With r2SCAN+SOC, we obtain for the indium monotelluride-II (001) surface (12.6 Å film) a surface energy of 0.2 J/m².
With PET-OMat-S (machine-learned potential), we obtain for the (100) surface of TiFeB2 in Pmn21 (6.0 Å film) (remark: not the ground state) a surface energy of 3.0 J/m².